DFT results

r2SCAN run on CsCl-type FeSi, dilute Ga impurity finished: heat of solution of Ga = 0.09 eV, heat of solution of Ga at saturation = 0.17 eV, change of volume by one atom of Ga = 2.1 Å³, excess of the heat at saturation over that from the element = 0.09 eV